Calculated properties

According to OFR2, Sr2AgIn3 (#8) (remark: doubtful: it includes the strain energy of another functional's geometry) has a formation energy of -0.49 eV per atom. According to DFT-r2SCAN, ordered Hg0.25Mg0.75O (#115) has a mean electron effective mass of 0.34 electron masses. According to DFT-r2SCAN, Ba2H2BrCl3 (Pm) has a mean electronic relative permittivity of 2.921 and a long-wavelength refractive index (mean over directions) of 1.709. According to DFT-HSE06, Zr4NiGe (#97) (remark: doubtful: it includes the strain energy of another functional's geometry) has a formation energy of -0.51 eV per atom. According to DFT-r2SCAN, AgMg4Zn (#65) has a density of states within about 0.4 eV of the Fermi level of 0.309 states/eV per atom and a highest zone-centre vibration of the computed cell of 256.2 cm⁻¹. According to DFT-r2SCAN, MgAg2SiTe4 (#82) has a volume of 31.3 Å³ per atom. At the r2SCAN+rVV10 level, ScYPt2 (#38) shows a calculated band gap of 0.00 eV. At the DFT (LDA) level, ScYN2 (#129) shows a shear modulus (Hill average) of 146.9 GPa, a Young's modulus (Hill average) of 352.7 GPa, an elastic constant C11 of 389.8 GPa, an elastic constant C12 of 104.9 GPa, an elastic constant C13 of 93.13 GPa and an elastic constant C33 of 404.9 GPa.